First-principles data

At the LAK level, Ti3TaNb2W3Al3 (space group Imm2) (remark: doubtful: it includes the strain energy of another functional's geometry) shows a formation enthalpy of -0.23 eV atom⁻¹.
According to PBEsol, LaSO (space group I4/mmm) has a formation enthalpy of -2.69 eV atom⁻¹.
According to PET-MAD-S 1.6 (machine-learned potential), Zr8Se3S (space group Imm2) has a formation enthalpy of -1.07 eV atom⁻¹.
At the r2SCAN+D3(BJ)-ATM level, CaMg3Bi2N6 (space group P1) shows a formation enthalpy of -0.27 eV atom⁻¹.
At the PBEsol level, La2NbAsO8 (space group I-4m2) shows a formation enthalpy of -2.78 eV atom⁻¹.
According to SevenNet-0 (machine-learned potential), HfTiTaPd (space group P4mm) (remark: doubtful: it relaxed to a cell whose proportions differ from the given one's by over 8%) has a formation enthalpy of -0.36 eV atom⁻¹.
At the LDA level, Bi2STeCl2 (space group P3m1) shows a formation enthalpy of -0.69 eV atom⁻¹.
According to HSE06, Ta6AgSn (space group Pm-3) (remark: doubtful: it includes the strain energy of another functional's geometry) has a formation enthalpy of 0.13 eV atom⁻¹.
At the TM level, KLiCdSe2 (space group P3m1) (remark: doubtful: the cell isn't fully relaxed) shows a formation enthalpy of -1.03 eV atom⁻¹.
According to MACE-MPA-0 (machine-learned potential), BaPdAgZn (space group R3m) has a formation enthalpy of -0.40 eV atom⁻¹.
At the r2SCAN level, CsRbAlInO4 (space group P2/m) shows a formation enthalpy of -1.94 eV atom⁻¹.
At the TM level, Hf2ZrVN4 (space group P-6m2) shows a formation enthalpy of -1.56 eV atom⁻¹.
According to PET-OMat-S (machine-learned potential), Au4SiP (space group R-3m) has a formation enthalpy of 0.10 eV atom⁻¹.
At the SevenNet-0 (machine-learned potential) level, BaN6 (space group Fddd) shows a formation enthalpy of -0.28 eV atom⁻¹. Measurements on BaN6 (P21/m) find a formation enthalpy of -22.3 kJ/mol (298.15 K).
According to r2SCAN, LaY3In4S12 (space group Pm) has a formation enthalpy of -1.58 eV atom⁻¹.
At the r2SCAN level, CsNaMgSe2 (space group I-4m2) shows a formation enthalpy of -1.39 eV atom⁻¹.